First-principles data

Formula  System  Method  Remark  Result
TiSi₂O₆ in the amorphous state  one CH4 molecule, at one cell's bottleneck, in a ring of 4 Ti, 4 Si and 8 O atoms, centred 1.79 Å from the nearest atom of the undisturbed glass, closest contact H to O 2.20 Å  rev-vdW-DF2 on r2SCAN+rVV10 geometries  not checked against measurements; a learned potential made the glass; bonds of the glass change  bottleneck energy of the easiest permeation path through the glass, relative to the permeant in vacuum 1.91 eV; migration barrier from the lowest-energy site to the highest saddle point on the most favorable path through the glass 2.22 eV
Zr₂Al₂O₇ in the amorphous state  one Kr atom, at one cell's bottleneck, in a ring of 2 Al, 3 Zr and 5 O atoms, centred 1.44 Å from the nearest atom of the undisturbed glass, closest contact Kr to O 2.47 Å  r2SCAN+rVV10  not checked against measurements; a learned potential made the glass; bonds of the glass change; a lower path may be missing  bottleneck energy of the easiest permeation path through the glass, relative to the permeant in vacuum 7.22 eV; migration barrier from the lowest-energy site to the highest saddle point on the most favorable path through the glass 4.43 eV; ZPE-corrected minus uncorrected permeation barrier 0.03 eV
amorphous Sc2O3  one H2 molecule, at one cell's bottleneck, in a ring of 3 Sc and 3 O atoms, centred 1.83 Å from the nearest atom of the undisturbed glass, closest contact H to O 1.87 Å  rev-vdW-DF2 on r2SCAN+rVV10 geometries  not checked against measurements; a learned potential made the glass; bonds of the glass change; for the intact gas, which may also react with the glass  bottleneck energy of the easiest permeation path through the glass, relative to the permeant in vacuum 2.05 eV; migration barrier from the lowest-energy site to the highest saddle point on the most favorable path through the glass 1.29 eV
ZrSiO₄ in the amorphous state  one Ne atom, at one cell's bottleneck, in a ring of 2 Zr, 4 Si and 6 O atoms, centred 1.61 Å from the nearest atom of the undisturbed glass, closest contact Ne to O 2.32 Å  r2SCAN on r2SCAN+rVV10 geometries  not checked against measurements; a learned potential made the glass  bottleneck energy of the easiest permeation path through the glass, relative to the permeant in vacuum 1.35 eV; migration barrier from the lowest-energy site to the highest saddle point on the most favorable path through the glass 1.40 eV
amorphous Ga2O3  one Ne atom, at one cell's bottleneck, in a ring of 4 Ga and 4 O atoms, centred 2.03 Å from the nearest atom of the undisturbed glass, closest contact Ne to O 2.20 Å  r2SCAN on r2SCAN+rVV10 geometries  not checked against measurements; a learned potential made the glass  bottleneck energy of the easiest permeation path through the glass, relative to the permeant in vacuum 2.37 eV; migration barrier from the lowest-energy site to the highest saddle point on the most favorable path through the glass 1.94 eV
Al₂O₃ in the amorphous state  one triplet O2 molecule, at the migration bottleneck of one glass model, centred 1.2 Å from the nearest atom before gas insertion, tightest contact 2.02 Å from guest O to host Al  rev-vdW-DF2 on r2SCAN+rVV10 geometries  not checked against measurements; a learned potential made the glass; bonds of the glass change; the search can miss sites where the gas takes an electron or reacts; for the intact gas, which may also react with the glass; what the saddle joins is unconfirmed; the barrier is only a lower bound for its path; the gas is partly an ion, which semilocal DFT favours; some of the gas's spin passes to the glass; a lower path may be missing  bottleneck energy of the easiest permeation path through the glass, relative to the permeant in vacuum 4.03 eV; migration barrier from the lowest-energy site to the highest saddle point on the most favorable path through the glass 2.97 eV
GeSe₂ in the amorphous state  one N2 molecule, at the migration bottleneck of one glass model, centred 2.4 Å from the nearest atom before gas insertion, tightest contact 2.90 Å from guest N to host Se  r2SCAN+rVV10  not checked against measurements; a learned potential made the glass; the top is approximate, as no saddle converged  bottleneck energy of the easiest permeation path through the glass, relative to the permeant in vacuum 0.89 eV; ZPE-corrected minus uncorrected permeation barrier 0.04 eV
organosilicate glass (SiCOH) with CH3/Si = 1 (Si₂₂C₂₂O₃₃H₆₆ model)  one NO molecule, at the migration bottleneck of one glass model, centred 1.57 Å from the nearest atom before gas insertion, tightest contact 2.27 Å from guest N to host H  r2SCAN on r2SCAN+rVV10 geometries  not checked against measurements; the glass is a bond-switching model; the search can miss sites where the gas takes an electron or reacts; what the saddle joins is unconfirmed; the top is approximate, as no saddle converged  bottleneck energy of the easiest permeation path through the glass, relative to the permeant in vacuum 0.52 eV; migration barrier from the lowest-energy site to the highest saddle point on the most favorable path through the glass 0.55 eV
B-doped silica glass with B/Si = 4/15 (simulated as Si₃₀B₈O₇₂)  one HF molecule, at one cell's bottleneck, in a ring of 6 Si, 1 B and 7 O atoms, centred 2.13 Å from the nearest atom of the undisturbed glass, closest contact H to O 1.59 Å  rev-vdW-DF2 on r2SCAN+rVV10 geometries  not checked against measurements; the glass is a bond-switching model; one of the path's saddles is unconfirmed, so the barrier may be too low  bottleneck energy of the easiest permeation path through the glass, relative to the permeant in vacuum 0.11 eV; migration barrier from the lowest-energy site to the highest saddle point on the most favorable path through the glass 0.59 eV
SiOₓ glass (x = 1.5, simulated as Si₄₄O₆₆)  one NH3 molecule, at one cell's bottleneck, in a ring of 9 Si and 6 O atoms, centred 1.85 Å from the nearest atom of the undisturbed glass, closest contact H to O 1.90 Å  PBE0-D3(BJ) on r2SCAN+rVV10 geometries  not checked against measurements; the glass is a bond-switching model; for the intact gas, which may also react with the glass  bottleneck energy of the easiest permeation path through the glass, relative to the permeant in vacuum 0.85 eV; migration barrier from the lowest-energy site to the highest saddle point on the most favorable path through the glass 1.48 eV
amorphous MgAl2O4  one Ne atom, at one cell's bottleneck, in a ring of 5 Al, 1 Mg and 6 O atoms, centred 1.8 Å from the nearest atom of the undisturbed glass, closest contact Ne to Mg 2.08 Å  r2SCAN+rVV10  not checked against measurements; a learned potential made the glass  bottleneck energy of the easiest permeation path through the glass, relative to the permeant in vacuum 2.07 eV; migration barrier from the lowest-energy site to the highest saddle point on the most favorable path through the glass 2.11 eV; ZPE-corrected minus uncorrected permeation barrier 0.05 eV
GeS₂ in the amorphous state  one H2O molecule, at the migration bottleneck of one glass model, centred 1.6 Å from the nearest atom before gas insertion, tightest contact 2.27 Å from guest H to host S  rev-vdW-DF2 on r2SCAN+rVV10 geometries  not checked against measurements; a learned potential made the glass; a lower path may be missing  bottleneck energy of the easiest permeation path through the glass, relative to the permeant in vacuum 0.08 eV; migration barrier from the lowest-energy site to the highest saddle point on the most favorable path through the glass 0.77 eV
amorphous LaAlO3  one N2 molecule, at one cell's bottleneck, centred 1.44 Å from the nearest atom of the undisturbed glass, closest contact N to O 2.56 Å  PBE0-D3(BJ) on r2SCAN+rVV10 geometries  not checked against measurements; a learned potential made the glass; bonds of the glass change; what the saddle joins is unconfirmed; the barrier is only a lower bound for its path; a lower path may be missing; the top is approximate, as no saddle converged  bottleneck energy of the easiest permeation path through the glass, relative to the permeant in vacuum 2.92 eV
As₂Se₃ in the amorphous state  one CH4 molecule  r2SCAN+rVV10  not checked against measurements; a learned potential made the glass; in some cells one of the path's saddles is unconfirmed, so the barrier may be too low, or a lower path may be missing  median permeation barrier over 5 cells (highest point on the lowest-barrier path through the glass, relative to the free gas) 1.08 eV; permeation barrier height ΔE‡ + ΔZPE (highest point of the easiest path through the glass minus the free gas, median of 5 cells) 1.15 eV; median Ea for diffusion (highest transition state on the easiest route through the glass vs. the most stable site, n = 5 cells) 1.13 eV; diffusion barrier including zero-point energy, from the lowest-energy site to the top of the easiest path through the glass (median over 5 cells) 1.18 eV
amorphous Hf2Si2O5N2  one H2 molecule, at one cell's bottleneck, in a ring of 3 Hf, 4 Si, 3 N and 4 O atoms, centred 1.86 Å from the nearest atom of the undisturbed glass, closest contact H to O 2.13 Å  rev-vdW-DF2 on r2SCAN+rVV10 geometries  not checked against measurements; a learned potential made the glass  bottleneck energy of the easiest permeation path through the glass, relative to the permeant in vacuum 0.82 eV; migration barrier from the lowest-energy site to the highest saddle point on the most favorable path through the glass 0.86 eV
GeO₂ in the amorphous state  one HF molecule, at one cell's bottleneck, in a ring of 9 Ge and 9 O atoms, centred 2.08 Å from the nearest atom of the undisturbed glass, closest contact H to O 2.19 Å  r2SCAN on r2SCAN+rVV10 geometries  not checked against measurements; a learned potential made the glass  bottleneck energy of the easiest permeation path through the glass, relative to the permeant in vacuum -0.04 eV; migration barrier from the lowest-energy site to the highest saddle point on the most favorable path through the glass 0.60 eV